Calculated properties

At the r²SCAN+rVV10 level, a surface O atom (bonded to Si, and to S of the adsorbate; 2.3 Å below the adsorbate-free surface's top heavy atom) beside adsorbed atomic S on amorphous SiO2 with 4.1 OH per nm² (coverage 0.69 per nm²) (remark: one small patch, and a learned potential made the glass; the surface is metastable, as it has a lower form; a bond of the surface opens) shows a bond distance R(O–Si) of 1.66 angstrom and an oxygen–sulfur bond distance to the adsorbate of 1.69 angstrom.